formula  system  theory  remark  Al 2p3/2 binding energy (referenced to the vacuum level of the adsorbate-free surface, calibrated to one measured line) [eV]
clean surface of Al2O3 in the amorphous phase  surface Al atom (bonded to 4 O, and to Cl of the adsorbate; 1.0 Å below the adsorbate-free surface's top heavy atom) beside reacted HfCl4 (split into Cl3Hf (on Al and O) and Cl (on Al)), coverage 0.90 per nm²  HSE06 ΔSCF on r2SCAN+rVV10 geometries  its lab check passed, but had no case like this; one small patch, and a learned potential made the glass; its calibration, in a metal, may not carry over; other products may be lower  80.32